Simulation summary

1. Sb<sub>2</sub>O<sub>3</sub> (No. 11), at 8 GPa: LDA (VWN) (remark: doubtful) directionally averaged hole effective mass (harmonic mean) 0.818 m₀
2. Ag<sub>2</sub>KPCl<sub>6</sub> (No. 146), (0001) biaxial strain, ε = +3%: vdW-DF2 (remark: doubtful) directionally averaged hole effective mass (harmonic mean) 2.000 m₀
3. spinel Ga<sub>2</sub>ZnO<sub>4</sub>, (001) biaxial strain, ε = +0.5%: r2SCAN (remark: doubtful) directionally averaged hole effective mass (harmonic mean) 1.604 m₀
4. NbScPbBaO<sub>6</sub> (No. 146): r2SCAN (remark: doubtful) directionally averaged hole effective mass (harmonic mean) 2.644 m₀
5. MgCu<sub>2</sub>Cl<sub>4</sub> (No. 39), at 1.5 GPa: r2SCAN (remark: doubtful: this method may have relaxed the cell to another structure than the given one) directionally averaged hole effective mass (harmonic mean) 1.810 m₀
6. C14H8N2Se3 (Pca21), at 2 GPa: r2SCAN+D3(BJ) directionally averaged hole effective mass (harmonic mean) 3.428 m₀
7. Mg<sub>2</sub>Sb<sub>2</sub>O<sub>7</sub> (No. 2): r2SCAN (remark: doubtful) directionally averaged hole effective mass (harmonic mean) 2.438 m₀
8. ZrMgK<sub>2</sub>Se<sub>3</sub>S (No. 12), C2/m chemical order, 50% hetero-pairs: SCAN+rVV10 directionally averaged hole effective mass (harmonic mean) 0.528 m₀
9. MgCdZn2Se4 (I-42m): BEEF-vdW directionally averaged hole effective mass (harmonic mean) 0.312 m₀
10. VMgPO<sub>6</sub> (No. 8): r2SCAN (remark: doubtful) directionally averaged hole effective mass (harmonic mean) 5.973 m₀
11. La<sub>2</sub>GeCl<sub>2</sub> (No. 166), +2.4% biaxial strain parallel to (0001), zero out-of-plane strain: rev-vdW-DF2 directionally averaged hole effective mass (harmonic mean) 0.835 m₀, total energy per atom referenced to zero strain 9.783 meV/atom, ⟨σ<sub>∥</sub>⟩ (tension positive) 2.186 GPa
12. Pb<sub>4</sub>CaSrO<sub>10</sub> (No. 1): PBEsol (remark: doubtful) directionally averaged hole effective mass (harmonic mean) 1.730 m₀
13. pyrite-type TiO<sub>2</sub> (No. 205): PBEsol directionally averaged hole effective mass (harmonic mean) 0.741 m₀, median optical transition energy 3.894 eV [measured: TiO2 (anatase, I41/amd): hole mass = 0.8 m_e (298 K)]
14. Sr3N2 (C2/m), +3% uniaxial strain along [100], other dimensions held: PBEsol directionally averaged hole effective mass (harmonic mean) 1.435 m₀, total energy per atom referenced to zero strain 3.663 meV/atom, uniaxial stress (+ tensile, − compressive) 1.835 GPa
15. SnSeO5 (C2/c), at 3 GPa: r2SCAN (remark: doubtful) directionally averaged hole effective mass (harmonic mean) 2.910 m₀
16. TiSn<sub>2</sub>O<sub>4</sub> (No. 135), (001) biaxial strain, ε = +3%: PBEsol directionally averaged hole effective mass (harmonic mean) 0.850 m₀, total energy per atom referenced to zero strain 10.82 meV/atom, ⟨σ<sub>∥</sub>⟩ (tension positive) 3.881 GPa
17. Al<sub>2</sub>ScCu<sub>3</sub>Se<sub>6</sub> (No. 5): GAM directionally averaged hole effective mass (harmonic mean) 0.650 m₀
18. SnMg<sub>2</sub>O<sub>4</sub> (No. 164): SCAN directionally averaged hole effective mass (harmonic mean) 1.188 m₀
19. C10H10Ru (Pnma), +3% shear strain between [100] and [001]: r2SCAN+D3(BJ) directionally averaged hole effective mass (harmonic mean) 4.949 m₀, total energy per atom referenced to zero strain 0.212 meV/atom, shearing stress 0.246 GPa
20. AlGaY<sub>2</sub>N<sub>4</sub> (No. 12), under uniaxial strain of -0.5% in the [010] direction: r2SCAN directionally averaged hole effective mass (harmonic mean) 0.562 m₀, total energy per atom referenced to zero strain 0.176 meV/atom, uniaxial stress (+ tensile, − compressive) -0.745 GPa
21. XeF<sub>2</sub> (No. 139), under uniaxial strain of -1.5% in the [001] direction: r2SCAN+rVV10 directionally averaged hole effective mass (harmonic mean) 1.822 m₀
22. CdBaPCl (No. 160): TM directionally averaged hole effective mass (harmonic mean) 0.371 m₀
23. Li<sub>3</sub>AsO<sub>4</sub> (No. 218), (001) biaxial strain, ε = +3%: rMGGAC directionally averaged hole effective mass (harmonic mean) 1.944 m₀, median optical transition energy 11.37 eV
24. YCuF6 (R-3m): PBEsol+SOC (remark: doubtful: the gap is so narrow that the bands may be inverted) directionally averaged hole effective mass (harmonic mean) 1.434 m₀